bare Cu(111) surface, ordered monolayer of the alcohol C12H26O (R-OH → RO* + ½ H2, R = dodecyl), 5.21 molecules/nm², 2 per cell
functional: rev-vdW-DF2
remark: this kind of calculation missed its lab check; such changes were mostly too negative
coating-induced work function change: -1.58 eV

bare Ta(110) surface, ordered monolayer of the phosphonic acid C10H6F17O3P (R-PO(OH)2 → RPO3H* + ½ H2, R = 1H,1H,2H,2H-perfluorodecyl), 3.26 molecules/nm², 1 per cell
functional: rev-vdW-DF2
remark: this kind of calculation missed its lab check; such changes were mostly too negative
coating-induced work function change: -1.80 eV

bare wurtzite ZnO(10-10), ordered monolayer of the thiol C12H26S (R-SH → RS* + H*, R = dodecyl, H* on a surface anion), 4.47 molecules/nm², 3 per cell
functional: BEEF-vdW on rev-vdW-DF2 geometries
remark: this kind of calculation missed its lab check; such changes were mostly too negative
ΔWF upon coating (vacuum-level offset, band bending not included): -0.76 eV

bare W(110) surface, ordered monolayer of the phosphonic acid C11H25O3P (R-PO(OH)2 → RPO3H* + ½ H2, R = undecyl), 3.54 molecules/nm², 1 per cell
functional: optB88-vdW on rev-vdW-DF2 geometries
remark: this kind of calculation missed its lab check; such changes were mostly too negative; noisy by about 0.05 eV
coating-induced work function change: -2.00 eV

bare monoclinic HfO2(-111), ordered monolayer of the thiol C6H6S (R-SH → RS* + H*, R = phenyl, H* on a surface anion), 2.29 molecules per nm², 1 per cell
functional: optB88-vdW on rev-vdW-DF2 geometries
remark: this kind of calculation missed its lab check; such changes were mostly too negative
ΔWF upon coating (vacuum-level offset, band bending not included): -0.73 eV

clean (100) facet of TiN, ordered monolayer of the phosphonic acid C4H11O3P (R-PO(OH)2 → RPO3H* + ½ H2, R = butyl), 3.2 molecules/nm², 2 per cell
functional: BEEF-vdW on rev-vdW-DF2 geometries
remark: this kind of calculation missed its lab check; such changes were mostly too negative
coating-induced work function change: 0.48 eV

clean anatase TiO<sub>2</sub>(101) surface, ordered monolayer of the thiol C6H6S (R-SH → RS* + H*, R = phenyl, H* on a surface anion), 2.58 molecules/nm², 1 per cell
functional: rev-vdW-DF2
remark: this kind of calculation missed its lab check; such changes were mostly too negative; protons moved, so the layer isn't quite the equation's product
ΔWF upon coating (vacuum-level offset, band bending not included): -1.09 eV

bare Ru(0001), ordered monolayer of the amine C6H7N (R-NH2 → RNH2*, R = phenyl), 3.97 molecules per nm², 2 per cell
functional: optB88-vdW on rev-vdW-DF2 geometries
remark: this kind of calculation missed its lab check; such changes were mostly too negative; noisy by about 0.05 eV
coating-induced work function change: -2.24 eV

clean monoclinic WO<sub>3</sub>(001), ordered monolayer of the amine C12H27N (R-NH2 → RNH2*, R = dodecyl), 1.84 molecules/nm², 1 per cell
functional: rev-vdW-DF2
remark: this kind of calculation missed its lab check; such changes were mostly too negative
ΔWF upon coating (vacuum-level offset, band bending not included): -1.28 eV

bare α-Al2O3(0001), ordered monolayer of the thiol C11H22S (R-SH → RS* + H*, R = undec-10-enyl, H* on a surface anion), 2.56 molecules per nm², 1 per cell
functional: r2SCAN+rVV10 on rev-vdW-DF2 geometries
remark: this kind of calculation missed its lab check; such changes were mostly too negative
ΔWF upon coating (vacuum-level offset, band bending not included): 0.81 eV

bare Co(0001), ordered monolayer of the alkyne C14H26 (R-C≡CH → RCC* + ½ H2, R = dodecyl), 5.44 molecules per nm², 2 per cell
functional: optB88-vdW on rev-vdW-DF2 geometries
remark: this kind of calculation missed its lab check; such changes were mostly too negative; noisy by about 0.05 eV
coating-induced work function change: -1.41 eV

clean (111) facet of Cu<sub>2</sub>O, ordered monolayer of the carboxylic acid C13H23F3O2 (R-COOH → RCOO* + H*, R = 12,12,12-trifluorododecyl, H* on a surface anion), 3.23 molecules/nm², 1 per cell
functional: optB88-vdW on rev-vdW-DF2 geometries
remark: this kind of calculation missed its lab check; such changes were mostly too negative; a non-stoichiometric surface may be more stable; protons moved, so the layer isn't quite the equation's product; includes a rearrangement of the surface
ΔWF upon coating (vacuum-level offset, band bending not included): -0.53 eV

α-cristobalite SiO2(101) with 4.9 single silanols per nm², ordered monolayer of the silanetriol C6H3F5O3Si (O-H* + R-Si(OH)3 → O-Si(OH)2R* + H2O, R = pentafluorophenyl), 2.45 molecules per nm², 1 per cell
functional: optB88-vdW on rev-vdW-DF2 geometries
remark: this kind of calculation missed its lab check; such changes were mostly too negative; the silanes aren't cross-linked
ΔWF upon coating (vacuum-level offset, band bending not included): 0.63 eV

bare Mo(110), ordered monolayer of the amine C6H7N (R-NH2 → RNH2*, R = phenyl), 4.09 molecules per nm², 2 per cell
functional: rev-vdW-DF2
remark: this kind of calculation missed its lab check; such changes were mostly too negative
coating-induced work function change: -1.88 eV

bare Ag(111) surface, ordered monolayer of the carboxylic acid C13H26O2 (R-COOH → RCOO* + ½ H2, R = dodecyl), 5.56 molecules/nm², 2 per cell
functional: r2SCAN+rVV10 on rev-vdW-DF2 geometries
remark: this kind of calculation missed its lab check; such changes were mostly too negative
coating-induced work function change: -0.21 eV

bare Au(111), ordered monolayer of the phosphonic acid C10H6F17O3P (R-PO(OH)2 → RPO3H* + ½ H2, R = 1H,1H,2H,2H-perfluorodecyl), 2.29 molecules per nm², 1 per cell
functional: BEEF-vdW on rev-vdW-DF2 geometries
remark: this kind of calculation missed its lab check; such changes were mostly too negative; without the herringbone reconstruction
coating-induced work function change: 0.86 eV

bare AlN(10-10), ordered monolayer of the thiol C12H26S (R-SH → RS* + H*, R = dodecyl, H* on a surface anion), 2.59 molecules per nm², 2 per cell
functional: rev-vdW-DF2
remark: this kind of calculation missed its lab check; such changes were mostly too negative
ΔWF upon coating (vacuum-level offset, band bending not included): -0.69 eV